At the HSE06 hybrid DFT level, monoclinic PbGeSi16C2 (space group Cm, no. 8) (remark: doubtful: it includes the strain energy of another functional's geometry) shows an enthalpy of mixing ΔH_mix from the R3m end members GeSi8C and PbSi8C of 1.259 meV/atom.